First-principles data

* Au2Cu2Mg6Ba (space group Amm2): r2SCAN+rVV10 (remark: doubtful: it includes the strain energy of another functional's geometry) formation enthalpy -0.29 eV per atom